Simulation summary

Calculations on Ca<sub>4</sub>Au<sub>2</sub>AsP in No. 10 with DFT-PBEsol yield a Hill shear modulus of 20.29 GPa, an E<sub>Hill</sub> of 51.98 GPa, a Poisson's ratio (Voigt–Reuss–Hill average) of 0.281, a v<sub>L</sub> (polycrystal) of 3.545 km s⁻¹, an aggregate shear-wave velocity V<sub>S</sub> of 1.957 km s⁻¹ and a Debye temperature from elastic wave velocities of 219.5 K.
With r2SCAN+D3(BJ), we obtain for BiSb<sub>3</sub>Se<sub>6</sub> in No. 31 an avg. distance from Bi to its 3 NNs of 2.777 Å.